DFT results

We ran DFT-r2SCAN on the V_Ga[0] defect in spinel zinc gallate (periodic cell with 28 atoms) and found that its total spin magnetic moment of the cell is 3 Bohr magnetons and its largest local spin magnetic moment μ_spin is 0.412 Bohr magnetons. We ran PBEsol+D3(BJ) on Sb substituting for Ge in GeSi2O6 in C2 (1 in 4) and found that its total spin magnetic moment of the cell is 1 Bohr magnetons and its largest local spin magnetic moment μ_spin is 0.199 Bohr magnetons. We ran LAK on Si substituting for N (next to 1 Ga and 3 In) in InGaN2 in P3m1 (under +0.75% of biaxial strain in the (0001) plane (on the ordered crystal's own axes), 1 in 18) and found that its total spin magnetic moment of the cell is 1 Bohr magnetons and its largest local spin magnetic moment μ_spin is 0.193 Bohr magnetons. When the V_Zn[0] defect (site 2 of 2) in Zn3SiGe2N6 in C2/m, no. 12 (periodic cell with 36 atoms) is calculated with DFT-PBEsol (remark: doubtful), the total spin magnetic moment of the cell is 0.010 Bohr magnetons. When the V_Ge[0] defect in Mg2GeSiO6 in R3, no. 146 (periodic cell with 40 atoms) is calculated with DFT-PBEsol, the total spin magnetic moment of the cell is 4 Bohr magnetons and the largest local spin magnetic moment μ_spin is 0.448 Bohr magnetons. When F substituting for O in hexagonal LiO in P63/mmc (1 in 16) is calculated with DFT-PBE, the total spin magnetic moment of the cell is 0.996 Bohr magnetons and the largest local spin magnetic moment μ_spin is 0.250 Bohr magnetons. We ran DFT-PBE on the V_Cs[0] defect in Cs2FeCdC6N6 in Fm-3m, no. 225 (periodic cell with 32 atoms) and found that its total spin magnetic moment of the cell is 1 Bohr magnetons and its largest local spin magnetic moment μ_spin is 0.465 Bohr magnetons. We ran HSEsol on Se substituting for N (site 6 of 6) in In2GaAl3N6 in P3m1 (16.7% Se) (remark: doubtful) and found that its total spin magnetic moment of the cell is 0.111 Bohr magnetons and its largest local spin magnetic moment μ_spin is 0.042 Bohr magnetons. When the V_Ge[0] defect (site 1 of 2) in HfGe2SiO8 in P2, no. 3 (periodic cell with 24 atoms) is calculated with DFT (LDA), the total spin magnetic moment of the cell is 4 Bohr magnetons and the largest local spin magnetic moment μ_spin is 0.484 Bohr magnetons. We ran DFT-PBE on the P_O defect in rutile-type silica (biaxial ε∥ = -3.6% on (001), doping level 1/16) and found that its total spin magnetic moment of the cell is 1 Bohr magnetons and its largest local spin magnetic moment μ_spin is 0.292 Bohr magnetons. We ran DFT-PBEsol on the Mg_Li defect in ferroelectric lithium tantalate in R3c, no. 161 (substituted fraction x = 1/8) (remark: doubtful) and found that its total spin magnetic moment of the cell is 0.159 Bohr magnetons and its largest local spin magnetic moment μ_spin is 0.036 Bohr magnetons. When the V_P[0] defect in K3P (potassium phosphide) in P63/mmc, no. 194 (periodic cell with 24 atoms) is calculated with DFT-PBE (remark: doubtful: the moment doesn't fit the electron count, so bands are partly filled on this k-mesh), the total spin magnetic moment of the cell is 0.751 Bohr magnetons and the largest local spin magnetic moment μ_spin is 0.080 Bohr magnetons. We ran LAK on the V_Zn[0] defect (site 2 of 2) in MgZn2O3 in P3m1, no. 156 (in-plane biaxial strain of +0.75%, (0001) orientation (pseudocubic {111}), 24-atom simulation cell) and found that its total spin magnetic moment of the cell is 2 Bohr magnetons and its largest local spin magnetic moment μ_spin is 0.429 Bohr magnetons. When Bi substituting for Te in Mg2Hg2Se3Te in P3m1 (1 in 4) is calculated with DFT (LDA) (remark: doubtful: the moment doesn't fit the electron count, so bands are partly filled on this k-mesh), the total spin magnetic moment of the cell is 0.660 Bohr magnetons and the largest local spin magnetic moment μ_spin is 0.337 Bohr magnetons. When the N_O defect (site 1 of 4) in HfSi3O8 in C2, no. 5 (substituted fraction x = 1/16) is calculated with DFT-PBEsol, the total spin magnetic moment of the cell is 1 Bohr magnetons and the largest local spin magnetic moment μ_spin is 0.496 Bohr magnetons. We ran DFT-PBE on the V_Ge[0] defect (site 4 of 5) in SiGe5N8 in Pm, no. 6 (periodic cell with 42 atoms) and found that its total spin magnetic moment of the cell is 4 Bohr magnetons and its largest local spin magnetic moment μ_spin is 0.636 Bohr magnetons.